Calculated properties

Crystal  Space group  Functional  Harmonic mean of the directional hole effective masses [mₑ]
Mg3HgS2Se2  R3m  PBEsol  0.394
NaCdPSe4  I-4  PBEsol  1.255
MgHg3S4 (magnesium mercury sulfide)  P-4m2  r2SCAN  0.223
CsNa2SbSe4  I-42m  SOGGA11  2.936